[r²SCAN] Sr4PdAg (C2/c): average Bader charge of Sr = 1.06 e, average Bader charge of Pd = -2.05 e, average Bader charge of Ag = -2.20 e
[r²SCAN] Ca2Mo2Si2C (C2/m): reflectivity at 450 nm = 50 %, reflectivity at 550 nm = 48 %, reflectivity at 633 nm = 47 %, reflectivity at 650 nm = 47 %